{"formula": "reaction Al(dmap)I2* → Al(dmap)I* + I* on Al/Cu-terminated η2-CuAl(001) (axes b < c < a)", "case": "dmap: 1-dimethylamino-2-propoxide", "xc": "optB88-vdW//rev-vdW-DF2", "remark": "this method puts whole depositions too far uphill", "energy of reaction with all species adsorbed separately [eV]": -0.25}
{"formula": "elementary step Al(CH2CHCH2)I* + * → Al(CH2CHCH2)* + I* on Ni2Al3(10-11) with Al termination", "xc": "rev-vdW-DF2", "remark": "this method puts whole depositions too far uphill", "energy of reaction with all species adsorbed separately [eV]": -0.05}